Simulation summary

The (10-10) surface of V3Mo3Sb2 (space group R32) (10.1 Å film) was studied in DFT (LDA) (remark: doubtful: it includes the strain energy of another functional's geometry), where its surface energy equals 2.49 J/m2.